First-principles data

With r2SCAN, we obtain for the (110) surface of Ba4ZnGa12Sn4P6 [I-43m] (remark: perhaps lowered by a distortion) a surface energy of 0.74 J/m².

With r2SCAN, we obtain for the (110) surface of Nd2SbO [P4/nmm] a surface energy of 0.88 J/m².

With r2SCAN, we obtain for the (001) Pd2CsP2 surface [No. 139] a surface energy of 0.33 J/m².

Calculations on the (001) Ga2Ru2LaB surface [No. 123] with PBEsol yield a surface energy of 1.46 J/m².

Calculations on the (310) tetragonal TiSrO3 surface with r2SCAN+rVV10 yield a surface energy of 1.48 J/m².

With r2SCAN, we obtain for the (0001) Zr2HfSrN4 surface [No. 160] a surface energy of 1.09 J/m².

Calculations on the (110) Ga2GeS surface [No. 122] with r2SCAN yield a surface energy of 0.65 J/m².

Calculations on the (110) Tc2ScSiC surface [No. 63] with r2SCAN yield a surface energy of 2.12 J/m².